{"compound": "low-density amorphous structure of InGaZnO4 at 5.24 grams per cubic centimetre", "system": "O atom (bonded to 1 In, 2 Ga and 1 Zn; 2.82 Å from the defect) at interstitial H (charge +1; as a hydroxyl; nearest metals Ga at 2.5 Å, Ga at 2.6 Å, Zn at 2.6 Å, In at 2.7 Å and Ga at 2.9 Å)", "method": "r²SCAN", "remark": "not checked against measurements; a learned potential made the glass; without the cell's charged background, about 0.2 eV higher per unit of positive charge; with the core hole its sign may differ", "initial-state O 1s binding-energy shift (relative to its element's mean in the defect-free film) [eV]": 0.84, "initial-state O 1s binding-energy shift (relative to the same atom without the defect) [eV]": 0.13}